{"compound": "InGaAsSb", "space_group": "P2221", "method": "DFT (r2SCAN)", "formation energy [eV per atom]": -0.3}
{"compound": "Ni9PdMn2", "space_group": "P4/mmm", "method": "DFT (LDA)", "remark": "doubtful: it includes the strain energy of another functional's geometry", "formation energy [eV per atom]": 0.0}
{"compound": "BiMgS2Br", "space_group": "C2/m", "method": "PET-OMat-S (machine-learned potential)", "formation energy [eV per atom]": -1.0}
{"compound": "NiCoCa2O2", "space_group": "I-42m", "method": "TM", "remark": "doubtful: it includes the strain energy of another functional's geometry", "formation energy [eV per atom]": -1.3}
{"compound": "AlScHg4Rb2Te8", "space_group": "P222", "method": "DFT (PBEsol)", "formation energy [eV per atom]": -0.5}
{"compound": "GeTiSe3", "space_group": "R-3", "system": "2D slab, 1 ML", "method": "SevenNet-0 (machine-learned potential)", "remark": "doubtful: it includes the strain energy of another functional's geometry", "formation energy [eV per atom]": -0.7}
{"compound": "AuTiZr2", "space_group": "P4/mmm", "method": "vdW-DF", "remark": "doubtful: it includes the strain energy of another functional's geometry", "formation energy [eV per atom]": -0.3}
{"compound": "HgCd4SeTe4", "space_group": "Imm2", "method": "MS1", "formation energy [eV per atom]": -0.4}
{"compound": "Ir2Co4Pt", "space_group": "Imm2", "method": "DFT (LDA)", "remark": "doubtful: it includes the strain energy of another functional's geometry", "formation energy [eV per atom]": 0.0}
{"compound": "Re2S3Se", "space_group": "P-1", "method": "DFT (LDA)", "remark": "doubtful: it includes the strain energy of another functional's geometry", "formation energy [eV per atom]": -0.7}
{"compound": "Ag2Ca3Ge4", "space_group": "C2/m", "method": "DFT (PBEsol)", "formation energy [eV per atom]": -0.5}
{"compound": "Ac2SrS2H4", "space_group": "I4/mmm", "method": "DFT (PBEsol)", "formation energy [eV per atom]": -1.3}
{"compound": "Ga2Cu4Au5", "space_group": "C2/m", "method": "DFT (r2SCAN)", "remark": "doubtful: it includes the strain energy of another functional's geometry", "formation energy [eV per atom]": -0.1}
{"compound": "Cu4Ge2Se5S", "space_group": "P1", "method": "hybrid DFT (HSE06)", "formation energy [eV per atom]": -0.4}
{"compound": "AuSrP", "space_group": "P-6m2", "method": "r2SCAN+rVV10", "remark": "doubtful: it includes the strain energy of another functional's geometry", "formation energy [eV per atom]": -1.0}
{"compound": "B4PAs2Sb", "space_group": "R3m", "method": "DFT (r2SCAN)", "formation energy [eV per atom]": 0.0}
{"compound": "Al2GaBN4", "space_group": "I-4", "method": "DFT (PBEsol)", "formation energy [eV per atom]": -1.0}
{"compound": "NiSc3C4", "space_group": "Immm", "method": "DFT (PBEsol)", "formation energy [eV per atom]": -0.5}
{"compound": "Nb3TaAsP3", "space_group": "C2", "method": "DFT (r2SCAN)", "formation energy [eV per atom]": -1.0}
{"compound": "SnGeB4O6F4", "space_group": "Cm", "method": "RPA@r2SCAN", "formation energy [eV per atom]": -2.5}
{"compound": "CaOBr", "space_group": "C2/m", "system": "2D slab, 1 ML", "method": "DFT (r2SCAN)", "remark": "doubtful: it includes the strain energy of another functional's geometry", "formation energy [eV per atom]": -2.3}
{"compound": "PbTe2", "space_group": "Pnnm", "method": "SCAN", "remark": "doubtful: it includes the strain energy of another functional's geometry", "formation energy [eV per atom]": -0.2}
{"compound": "PbCdSnS3", "space_group": "P3m1", "method": "hybrid DFT (HSE06)", "formation energy [eV per atom]": -0.5}
{"compound": "Fe8Zr2SiGe3", "space_group": "Amm2", "method": "hybrid DFT (HSE06)", "remark": "doubtful", "formation energy [eV per atom]": -0.3}